Simulation summary

When ordered Zr0.5Ti0.5O2 (Pc) is calculated with LDA, the shortest distance between two atoms is 1.823 Å.